DFT results

## tetragonal Ru$_{2}$Al$_{3}$ in I4/mmm, vacancy-mediated Sb diffusion, starting from Sb_Ru + V_Ru, lowest-energy pair with Sb moved to the Al site
optB86b-vdW on r2SCAN geometries results
remark: not checked against measurements; an upper bound; activation energies built on it missed their lab check
in-plane migration barrier, (001) plane: 3.69 eV
highest saddle-point energy for solute jumps, relative to the most stable solute–vacancy pair: 2.58 eV

## hexagonal tantalum diboride in P6/mmm, vacancy-mediated Ga diffusion, Ta-site substitutional–vacancy pair, vacancy also on the Ta site
r2SCAN results
remark: not checked against measurements; the ideal crystal is unstable in this method; activation energies built on it missed their lab check
in-plane migration barrier, (001) plane: 4.64 eV
upper bound on the barrier to 3D long-range migration, E$_{m}$: 7.28 eV
highest saddle-point energy for solute jumps, relative to the most stable solute–vacancy pair: 4.64 eV

## cubic OsAl in Pm$\bar{3}$m, vacancy-mediated W diffusion, starting from W_Os + V_Os, lowest-energy pair with W moved to the Al site
r2SCAN results
remark: not checked against measurements; an upper bound; activation energies built on it missed their lab check
activation energy for migration in three dimensions: 3.53 eV
highest saddle-point energy for solute jumps, relative to the most stable solute–vacancy pair: 2.60 eV

## diffusion of the pair of substitutional Ta and a vacancy on Al sites in bulk θ-CuAl2
RPBE results
remark: not checked against measurements
E$_{m}$: 1.35 eV

## quartz-type germanium dioxide, migration of the Au interstitial, path: the lowest for long-range travel along one line, charge +1
PBEsol results
remark: not checked against measurements
migration energy: 0.64 eV

## Ta2C in P-3m1, Sn migration by the interstitial mechanism
RPBE on r2SCAN geometries results
remark: not checked against measurements
in-plane migration barrier, (001) plane: 2.90 eV
upper bound on the barrier to 3D long-range migration, E$_{m}$: 3.67 eV
highest saddle-point energy along the Sn diffusion path relative to bulk Sn: 11.57 eV

## cubic tantalum carbide in Fm$\bar{3}$m, vacancy-mediated Fe diffusion, Ta-site substitutional–vacancy pair, vacancy also on the Ta site
PBEsol on r2SCAN geometries results
remark: not checked against measurements; activation energies built on it missed their lab check
activation energy for migration in three dimensions: 4.43 eV
highest saddle-point energy for solute jumps, relative to the most stable solute–vacancy pair: 1.67 eV

## hexagonal molybdenum monocarbide in P$\bar{6}$m2, migration of the Si interstitial
RPBE on r2SCAN geometries results
remark: not checked against measurements
in-plane migration barrier, (001) plane: 1.78 eV
upper bound on the barrier to 3D long-range migration, E$_{m}$: 4.76 eV
highest saddle-point energy along the Si diffusion path relative to bulk Si: 6.31 eV

## orthorhombic iridium monosilicide in Pnma, migration of the Mn interstitial, lattice parameters b < a < c
PBEsol on r2SCAN geometries results
remark: not checked against measurements
activation energy for migration in the [010] direction: 1.85 eV
in-plane migration barrier, (100) plane: 1.89 eV
activation energy for migration in three dimensions: 2.05 eV
highest saddle-point energy along the Mn diffusion path relative to bulk Mn: 3.49 eV

## diffusion of the interstitial H along the coincidence interface of Si-terminated CoSi2(111) with bcc Ta(110), matched at 5:8 surface cells, rotated by 24.7°, Ta strained by 0.5% and -1.5%
PBEsol results
remark: the same calculation in r2SCAN missed its lab check; an idealized interface; the defect probably lies lower away from the interface
energy barrier to migration along [$\bar{1}$01]: 0.28 eV
energy barrier to migration along [1$\bar{2}$1]: 0.28 eV
lowest-direction migration energy relative to bulk: -0.02 eV
migration barrier in the easiest direction minus the bulk's, plus the segregation energy: -0.99 eV

## trigonal diniobium nitride in P$\bar{3}$1m, migration of the Pt interstitial
optB86b-vdW on r2SCAN geometries results
remark: not checked against measurements; a lower, disordered structure isn't counted
in-plane migration barrier, (001) plane: 0.82 eV
activation energy for migration in three dimensions: 1.94 eV
highest saddle-point energy along the Pt diffusion path relative to bulk Pt: 6.29 eV

## WN in Pm-3m, Y migration by the interstitial mechanism
RPBE on r2SCAN geometries results
remark: not checked against measurements
activation energy for migration in three dimensions: 6.17 eV
highest saddle-point energy along the Y diffusion path relative to bulk Y: 6.86 eV

## Ni adatom on Ni/Si-terminated δ-Ni2Si(101), lowest-energy termination, no surface reconstruction
r2SCAN results
remark: this method missed its lab check on pure metals' adatoms; a lower path may exist; may include the magnetism of the slab's underside; uses lower magnetic states in which it wasn't relaxed
migration barrier across [010]: 1.24 eV
E$_{f}$ + E$_{m}$, diffusion ⊥ [010], stoichiometric, 300 °C: 1.88 eV

## hexagonal hafnium diboride in P6/mmm, vacancy-mediated Al diffusion, Hf-site substitutional–vacancy pair, vacancy also on the Hf site
HSE06 on r2SCAN geometries results
remark: not checked against measurements; an upper bound; a lower path may be missing; a hybrid on so coarse a k-mesh is unreliable in a metal; activation energies built on it missed their lab check
in-plane migration barrier, (001) plane: 5.58 eV

## zinc-blende InP in F-43m, Ca migration by the vacancy mechanism, path: the lowest for long-range travel, on In's site, paired with a vacancy of In, charge -4
HSE06 results
remark: the pair may not be bound
migration energy: 1.79 eV

## tetragonal Ta$_{4}$N$_{5}$ in I4/m, migration of the Ca interstitial
RPBE on r2SCAN geometries results
remark: not checked against measurements
activation energy for migration in three dimensions: 4.87 eV
highest saddle-point energy along the Ca diffusion path relative to bulk Ca: 5.60 eV

## cubic diamond (carbon), migration of the Mo interstitial, path: the lowest for long-range travel, charge 0
HSE06 results
migration energy: 4.13 eV

## cubic purple plague in Fm$\bar{3}$m, vacancy-mediated Sc diffusion, Al-site substitutional–vacancy pair, vacancy also on the Al site
optB86b-vdW on r2SCAN geometries results
remark: not checked against measurements; activation energies built on it missed their lab check
activation energy for migration in three dimensions: 0.93 eV
highest saddle-point energy for solute jumps, relative to the most stable solute–vacancy pair: 0.44 eV

## diffusion of C on interstitial sites along the (101) twin boundary in TiSi$_{2}$ of C54 type, conventional cell with a the shortest and c the longest edge
PBEsol results
remark: not checked against measurements
energy barrier to migration along [010]: 2.16 eV
energy barrier to migration along [$\bar{1}$01]: 2.04 eV
lowest-direction migration energy relative to bulk: 1.10 eV
migration barrier in the easiest direction minus the bulk's, plus the segregation energy: 0.14 eV

## cubic ruthenium aluminide in Pm$\bar{3}$m, vacancy-mediated In diffusion, Ru-site substitutional–vacancy pair, vacancy also on the Ru site
optB86b-vdW on r2SCAN geometries results
remark: not checked against measurements; an upper bound; activation energies built on it missed their lab check
activation energy for migration in three dimensions: 2.35 eV
highest saddle-point energy for solute jumps, relative to the most stable solute–vacancy pair: 1.87 eV

## orthorhombic nickel monosilicide in Pnma, vacancy-mediated K diffusion, replacing silicon, paired with a silicon vacancy, b the shortest and c the longest axis
optB86b-vdW on r2SCAN geometries results
remark: not checked against measurements; an upper bound; activation energies built on it missed their lab check
activation energy for migration in the [010] direction: 1.01 eV
upper bound on the barrier to 3D long-range migration, E$_{m}$: 2.08 eV
highest saddle-point energy for solute jumps, relative to the most stable solute–vacancy pair: 0.30 eV

## alpha-beryllium oxide, migration of the Cu interstitial, path: the lowest for long-range travel within one plane, charge 0
PBEsol results
remark: not checked against measurements
migration energy: 0.55 eV

## orthorhombic zirconium disilicide in Cmcm, vacancy-mediated Sc diffusion, replacing Zr, paired with a vacancy on the Zr sublattice, axis lengths c < a < b
optB86b-vdW on r2SCAN geometries results
remark: not checked against measurements; activation energies built on it missed their lab check
activation energy for migration in the [100] direction: 5.07 eV
upper-bound migration barrier for diffusion in the (010) plane: 5.08 eV
upper bound on the barrier to 3D long-range migration, E$_{m}$: 5.49 eV
highest saddle-point energy for solute jumps, relative to the most stable solute–vacancy pair: 5.03 eV

## hexagonal vanadium aluminum carbide in P6$_{3}$/mmc, migration of the Sn interstitial
RPBE on r2SCAN geometries results
remark: not checked against measurements
in-plane migration barrier, (001) plane: 1.31 eV
upper bound on the barrier to 3D long-range migration, E$_{m}$: 7.55 eV
highest saddle-point energy along the Sn diffusion path relative to bulk Sn: 5.33 eV

## diffusion of the Al vacancy along the coincidence interface of RuAl(110) with N-terminated TiN(111), 13:21 supercell match, relative rotation 11.3°, with the strain (1.7% and -1.2%) applied to TiN
r2SCAN results
remark: this method missed its lab check; an idealized interface; not relaxed in its magnetic state
energy barrier to migration along [001]: 2.93 eV
energy barrier to migration along [1$\bar{1}$0]: 2.93 eV
lowest-direction migration energy relative to bulk: 0.32 eV
migration barrier in the easiest direction minus the bulk's, plus the segregation energy: -1.73 eV

## diffusion of the interstitial C along the coincidence interface of IrAl(110) with Ta-terminated WC-type TaN(0001), 9:16 supercell match, relative rotation 5.9°, with the strain (-0.4% and -4.2%) applied to TaN
r2SCAN results
remark: this method missed its lab check; an idealized interface
energy barrier to migration along [001]: 2.43 eV
energy barrier to migration along [1$\bar{1}$0]: 2.43 eV
lowest-direction migration energy relative to bulk: 2.20 eV
migration barrier in the easiest direction minus the bulk's, plus the segregation energy: -2.01 eV

## tetragonal dititanium nitride in P4$_{2}$/mnm, vacancy-mediated Cr diffusion, Ti-site substitutional–vacancy pair, vacancy also on the Ti site
r2SCAN results
remark: not checked against measurements; activation energies built on it missed their lab check
in-plane migration barrier, (001) plane: 2.33 eV
upper bound on the barrier to 3D long-range migration, E$_{m}$: 2.36 eV
highest saddle-point energy for solute jumps, relative to the most stable solute–vacancy pair: 2.24 eV

## diffusion of the pair of substitutional S and a vacancy on Si sites along the coincidence interface of Si-terminated CoSi2(111) with Si-terminated 3C-SiC(111), 9:13 supercell match, relative rotation 13.9°, with the strain (1.5% and 1.5%) applied to SiC
RPBE results
remark: the same calculation in r2SCAN missed its lab check; an idealized interface
energy barrier to migration along [$\bar{1}$01]: 2.37 eV
energy barrier to migration along [1$\bar{2}$1]: 2.37 eV
lowest-direction migration energy relative to bulk: 0.64 eV
migration barrier in the easiest direction minus the bulk's, plus the segregation energy: -0.86 eV

## ZrB2 in P6/mmm, Li migration by the interstitial mechanism
RPBE on r2SCAN geometries results
remark: not checked against measurements
in-plane migration barrier, (001) plane: 0.97 eV
activation energy for migration in three dimensions: 1.82 eV

## HfN in Fm-3m, Cd migration by the vacancy mechanism, on Hf's site, paired with a vacancy of Hf
optB86b-vdW on r2SCAN geometries results
remark: not checked against measurements; activation energies built on it missed their lab check
activation energy for migration in three dimensions: 4.30 eV
highest saddle-point energy for solute jumps, relative to the most stable solute–vacancy pair: 1.18 eV

## diffusion of the pair of substitutional Ti and a vacancy on Al sites in bulk L12 Al3Sc
RPBE results
remark: not checked against measurements; not relaxed in its magnetic state
E$_{m}$: 1.01 eV

## hexagonal pentatitanium trisilicide in P6$_{3}$/mcm, migration of the vanadium interstitial
optB86b-vdW on r2SCAN geometries results
remark: not checked against measurements
activation energy for migration in the [001] direction: 0.40 eV
activation energy for migration in three dimensions: 2.24 eV
highest saddle-point energy along the V diffusion path relative to bulk V: 2.65 eV